Formula & Symmetry & System & Method & Result & observed \\
\hline
Sc$_{2}$InTe & No. 194 & - & DFT-LDA & calculated band gap 0.00 eV & - \\
CdLi2SiTe4 & I-42m & - & vdW-DF-cx & energy of formation -0.46 eV/atom & - \\
Ti$_{3}$Ni$_{4}$ & No. 139 & - & HSE12s & calculated band gap 0.00 eV & - \\
SnGeSeTe & No. 160 & +2% strain applied along the [0001] axis & rVV10 & volume 29.5 Å³/atom & - \\
Sc3Sn & Pm-3m & - & HSEsol & elastic constant C44 43.61 GPa; Poisson's ratio (Hill average) 0.414; longitudinal speed of sound in a polycrystal 4.442 km/s; transverse speed of sound in a polycrystal 1.705 km/s; elastic Debye temperature 204.2 K & - \\
Zr$_{4}$Au$_{4}$AlGa$_{3}$ & No. 215 & +1% strain applied along the [001] axis & PET-OMat-S (machine-learned potential) & energy relative to the unstrained cell 0.657 meV/atom; uniaxial stress, positive in tension 1.009 GPa & - \\
InGaP$_{2}$ & No. 156 & (0001)-plane biaxial strain: -1.5% & PBEsol+D3(BJ) & calculated smallest direct gap 0.760 eV & unstrained Ga0.5In0.5P (alloy, F-43m): band gap = 1.98 eV \\
InGa5P3Sb3 & P3m1 & - & PET-OMat-S (machine-learned potential) & bulk modulus 51 GPa & - \\